HSE06 on r2SCAN geometries predicts that an O atom (bonded to 3 In; 3.24 Å from the defect) at interstitial H (charge +1; as a hydroxyl; nearest metals In at 2.6 Å, In at 2.6 Å, In at 2.8 Å, Ga at 3.3 Å and In at 3.3 Å) in amorphous InGaZnO4 (remark: such values missed their lab check; a learned potential made the glass) has a ¹⁷O quadrupolar coupling constant C_Q of 5.13 MHz.